{"compound": "α-cristobalite SiO2(101) surface with 4.9 single silanol groups per nm²", "system": "band of the rock of CH3 bonded to C (mixed with the rock of CH2 bonded to C and N; N-C stretch of CH2 bonded to C and N; the highest in wavenumber of 7 such; one mode per cell) at the reacting site after the step O-H* + Hf(NEt2)4 → O-Hf(NEt2)3* + HNEt2, computational cell 1.6 nm² in area", "method": "rev-vdW-DF2", "remark": "such values missed their lab check in r2SCAN+rVV10; the product may have lower forms", "ν̃_harm [1/cm]": 1175}
{"compound": "slab of Si(001) with an otherwise unterminated 2×1 surface", "system": "band of the Si-H stretch of SiH bonded to three Si (one mode per cell) at the reacting site before the step Br* + H* → HBr(g) (at the two atoms of one dimer (Si-Br and Si-H)), computational cell 2.4 nm² in area", "method": "PBEsol", "ν̃_harm [1/cm]": 2108}
{"compound": "monoclinic zirconium oxide", "space_group": "P21/c", "system": "Ga_{Zr}-Si_{Zr} associate, charge -1, C1 symmetry, local vibrational mode: the 3rd highest of 3", "method": "PBEsol at r2SCAN's lattice", "remark": "its lab check passed, but had no case like this; may lie within the host's longitudinal optical band", "ν_harm [1/cm]": 817}
{"compound": "hydroxylated m-HfO2(-111) with 2.3 terminal and 2.3 bridging OH groups per nm²", "system": "band of the skeletal bend at Mo bonded to four F and three O (mixed with the Mo-F stretch of F bonded to Hf and Mo; skeletal bend at Hf bonded to two F and six O; one mode per cell) at the reacting site after the step O-MoF5* + H2O → O-MoF4(OH)* + HF (earlier: MoF6 binds at O-H and loses F as HF), computational cell 1.3 nm² in area", "method": "PBEsol", "remark": "such values missed their lab check in r2SCAN+rVV10; other bonds also changed, which the equation doesn't show; the product may have lower forms; less sure, as it couples to atoms that were held", "ν̃_harm [1/cm]": 350}
{"compound": "2H-aluminium nitride", "system": "Li_{Al}-H_{i} associate, charge -1, C3v symmetry, local vibrational mode: the highest of 2, mainly a stretch of N-H", "method": "PBEsol at r2SCAN's lattice", "ν_harm [1/cm]": 3445}
{"compound": "wurtzite GaN", "space_group": "P63mc", "system": "B on Ga's site next to interstitial Li, charge +1, Cs symmetry, local vibrational mode: the 4th highest of 9, mostly of atoms other than the defect's Li and B, in a phonon gap", "method": "r2SCAN", "remark": "its lab check passed, but had no case like this", "ν_harm [1/cm]": 489, "harmonic LVM frequency for ¹⁰B instead of ¹¹B at the defect B site [1/cm]": 490}
{"compound": "diamond-cubic Ge", "space_group": "Fd-3m", "system": "S on Ge's site next to interstitial O, at the measured lattice, charge +2, Cs symmetry, local vibrational mode: the 3rd highest of 3", "method": "HSE06", "harmonic vibrational frequency (64-site supercell, single k-point) [1/cm]": 314}
{"compound": "amorphous InGaZnO4 with 6.9 OH per nm²", "system": "band of the C-C stretch of CH3 bonded to C (mixed with the rock of CH3 bonded to C; the higher in wavenumber of 2 such; one mode per cell) at the reacting site before the step O-AlMe(OiPr)* + H2O → O-Al(OH)(OiPr)* + CH4 (earlier: AlMe2(OiPr) monomer binds at O-H and loses Me as CH4), 1.2 nm² cell", "method": "r2SCAN+rVV10", "remark": "such values missed their lab check in r2SCAN+rVV10; one small patch, and a learned potential made the glass", "ν̃_harm [1/cm]": 1161, "ν̃_harm with H replaced by ²H [1/cm]": 922}
{"compound": "pristine Mo(110) slab", "system": "band of the antisymmetric stretch of H bonded to B and Mo (mixed with the symmetric stretch of H bonded to B and Mo; one mode per cell) at the reacting site after the step BH3 → BH2* + H*, computational cell 1.1 nm² in area", "method": "PBEsol", "remark": "such values missed their lab check in r2SCAN+rVV10; the product may have lower forms", "ν̃_harm [1/cm]": 1048}
{"compound": "Ir(111) + 1/4 ML O (fcc hollows, 2×2)", "system": "band of the bend of CH bonded to two C and Ru (mixed with the skeletal bend at CH bonded to two C and Ru; the 6th highest in wavenumber of 6 such; 5 modes per cell) at the reacting site after the step RuCp2 → Ru(C5H5)* + C5H5*, computational cell 1.0 nm² in area", "method": "rev-vdW-DF2", "remark": "such values missed their lab check in r2SCAN+rVV10; the product may have lower forms", "harmonic vibrational frequency (intensity-weighted average) [1/cm]": 790}
{"compound": "β-Si3N4(0001) with surface densities of 6.0 nm⁻² for NH2 and 6.0 nm⁻² for NH", "system": "band of the C-H stretch of CH2 bonded to C and N (mixed with the C-H stretch of CH3 bonded to N; the lower in wavenumber of 2 such; 4 modes per cell) at the reacting site after the step N-H* + Hf(NEtMe)4 → N-Hf(NEtMe)3* + HNEtMe, computational cell 1.5 nm² in area", "method": "r2SCAN+rVV10", "remark": "such values missed their lab check in r2SCAN+rVV10; the product may have lower forms", "harmonic vibrational frequency (intensity-weighted average) [1/cm]": 2885, "anharmonic wavenumber estimated from a Morse potential [1/cm]": 2748, "ν̃_harm with H replaced by ²H [1/cm]": 2110}
{"compound": "zinc-blende Si0.5Ge0.5", "space_group": "F-43m", "system": "Sb_{Si}-F_{i} associate, an ordered alloy, charge 0, Cs symmetry, local vibrational mode: the 3rd highest of 5 found about its light atoms, in a phonon gap", "method": "PBEsol at r2SCAN's lattice", "remark": "its lab check passed, but had no case like this; the defect has a further local mode, which wasn't calculated", "harmonic vibrational frequency (64-site supercell, single k-point) [1/cm]": 269}
{"compound": "mixed adlayer of H2S, SH and H on sphalerite-structure ZnS(110), formed by adsorbing one molecule per top-layer Zn and dissociating a third of the molecules", "system": "band of the bend of SH bonded to three Zn (the lower in wavenumber of 2 such; one mode per cell) at the reacting site after the step S-H* + HfCl4 → S-HfCl3* + HCl, computational cell 1.2 nm² in area", "method": "PBEsol", "remark": "the product may have lower forms; less sure, as it couples to atoms that were held", "ν̃_harm [1/cm]": 606}
{"compound": "CuAu-I ordered In0.5Ga0.5As", "space_group": "P-4m2", "system": "S_{As}-H_{i} associate, In and Ga in alternate (001) planes (the real alloy is mostly random), charge 0, Cs symmetry, local vibrational mode: the highest of 5, mainly a stretch of Ga-H", "method": "PBEsol at r2SCAN's lattice", "harmonic vibrational frequency (64-site supercell, single k-point) [1/cm]": 1595}
{"compound": "zinc-blende gallium monoarsenide", "system": "O_{As}-V_{Ga} associate, charge -2, C3v symmetry, local vibrational mode: the only one, 2-fold degenerate", "method": "RPBE at r2SCAN's lattice", "remark": "the cell may be too small", "harmonic vibrational frequency (64-site supercell, single k-point) [1/cm]": 389}
{"compound": "OH-terminated α-Al2O3(0001) with 15.3 bridging OH nm⁻²", "system": "band of the O-H stretch of hydrogen-bonded OH bonded to three Al (one mode per cell) at the reacting site after the step O-SiMe3* + AlMe3 → O-AlMe2* + SiMe4 (earlier: SiMe3(NMe2) binds at O-H and loses NMe2 as HNMe2), computational cell 1.4 nm² in area", "method": "PBEsol", "remark": "such values missed their lab check in r2SCAN+rVV10; the product may have lower forms", "ν̃_harm [1/cm]": 3026}
{"compound": "3C-SiC", "space_group": "F-43m", "system": "B on Si's site next to B on Si's site, 3C polytype, charge -1, Cs symmetry, local vibrational mode: the 2nd highest of 4, mostly of atoms other than the defect's B and B, in a phonon gap", "method": "RPBE at r2SCAN's lattice", "remark": "its lab check passed, but had no case like this", "ν_harm [1/cm]": 711}
{"compound": "zinc-blende InP", "space_group": "F-43m", "system": "Be on In's site, charge -1, Td symmetry, local vibrational mode: the highest of 2, 3-fold degenerate", "method": "r2SCAN", "ν_harm [1/cm]": 440, "harmonic vibrational frequency (64-site supercell, single k-point) [1/cm]": 447}
{"compound": "bare W(110)", "system": "band of the antisymmetric C-H stretch of CH3 bonded to C (the higher in wavenumber of 2 such; 2 modes per cell) at the reacting site after the step Ru(dmbd)(CO)3 → Ru(dmbd)(CO)2* + CO* (dmbd = 2,3-dimethylbutadiene), 1.1 nm² cell", "method": "PBEsol", "remark": "such values missed their lab check in r2SCAN+rVV10; the product may have lower forms", "harmonic vibrational frequency (intensity-weighted average) [1/cm]": 3050}
{"compound": "rutile tin(IV) oxide", "system": "N_{O}-H_{i} associate, charge 0, Cs symmetry, local vibrational mode: the 3rd highest of 4, a bend or wag of H across its bond to N", "method": "r2SCAN", "ν_harm [1/cm]": 961, "localised-mode wavenumber in the harmonic approximation for ¹⁵N rather than ¹⁴N on the defect's N site [1/cm]": 958}
{"compound": "wurtzite ZnO", "space_group": "P63mc", "system": "S on O's site next to a vacancy of Zn, charge -2, Cs symmetry, local vibrational mode: the 2nd highest of 4 found about its light atoms, in a phonon gap", "method": "RPBE at r2SCAN's lattice", "remark": "its lab check passed, but had no case like this", "ν_harm [1/cm]": 353}